reaction Ru(Me-amd)2(CO)2* + H* → Ru(Me-amd)(CO)2* + HMe-amd* on Ru(0001) precovered with 10.1 H per nm², 1.59 nm² cell, HMe-amd: N,N'-dimethylacetamidine, Me-amd: N,N'-dimethylacetamidinate
functional: harmonic transition-state theory on RPBE//rev-vdW-DF2
remark: the search may have missed a lower arrangement of the layer; the barrier may be too low, as DFT didn't follow the whole path; DFT didn't follow the whole path; may be too fast, as any rise to the separated fragments isn't counted
200 °C forward rate constant per site at unit coverages, log10(k/s⁻¹): 4.9
300 °C forward rate constant per site at unit coverages, log10(k/s⁻¹): 6.3
400 °C forward rate constant per site at unit coverages, log10(k/s⁻¹): 7.3

bond scission step c-[C(CCH)CHCHCHCH]* → c-[C(C)CHCHCHCH]* + CH* on Mo(110)
functional: harmonic transition-state theory on rev-vdW-DF2
remark: this method missed its lab check on barriers
log10 of the forward rate coefficient in s⁻¹ at 200 °C: 2.1
log10 of the forward rate coefficient in s⁻¹ at 300 °C: 4.1
log10 of the forward rate coefficient in s⁻¹ at 400 °C: 5.5
base-10 logarithm of the per-site reverse rate constant in s⁻¹ at 300 °C and unit coverages: 2.7